Ti3GaC (space group Cmcm) by the RPA on the volume (on r2SCAN's orbitals) -> V_0 (RPA) 14.09 Å³/atom